First-principles data

formula & symmetry & case & method & E_surf with the bulk solid and H₂ molecules as reference states [J m⁻²] \\
\hline
GeSi₃Sn₂ & P3m1 & (112̄0) facet, slab thickness 8.3 Å, H-passivated & PBEsol & 0.239 \\